| Formula | Space group | System | Method | Remark | Maximum zone-center phonon frequency (no LO-TO splitting) [1/cm] |
|---|---|---|---|---|---|
| Rb₂VCl₃F | Immm | under uniaxial strain of +0.8% in the [001] direction | DFT (PBEsol) | not the ground state; without LO-TO splitting | 342 |
| Mg₂LiInS₄ | I4̄2m | - | r2SCAN+D4 | without LO-TO splitting | 376 |
| Pt₅S₃Se₅Te₂ | P3m1 | (0001) in-plane biaxial strain of -3%, no out-of-plane cell relaxation | rVV10 | without LO-TO splitting | 298 |
| Y₄Au₃Li | P4/mmm | (001) in-plane biaxial strain of -1.2% | PET-OMat-S (machine-learned potential) | without LO-TO splitting | 316 |